Simulation summary

Al2O3-covered Ge(001), model's 2 Ge atoms bonded to two Ge, one H and one O in the Ge in a stack by PBEsol on HSE06 geometries (remark: atoms' shifts narrowly missed their lab check; one small model of the interface) → ⟨ΔEB⟩ of Ge 2p (initial state, zero at the mean line inside the Ge) 0.04 eV, initial-state Ge 2p XPS shift (minimum, referenced to the average peak position inside the Ge) -0.18 eV, upper end of the range of initial-state Ge 2p BE shifts from the mean line inside the Ge 0.26 eV
model 2 of the GeO2/Ge(001) interface, model's 8 Ge atoms bonded to two Ge and two O in the Ge in a stack by PBEsol on HSE06 geometries (remark: atoms' shifts narrowly missed their lab check; one small model of the interface) → ⟨ΔEB⟩ of Ge 2p (initial state, zero at the mean line inside the Ge) 0.14 eV, initial-state Ge 2p XPS shift (minimum, referenced to the average peak position inside the Ge) -0.11 eV, upper end of the range of initial-state Ge 2p BE shifts from the mean line inside the Ge 0.29 eV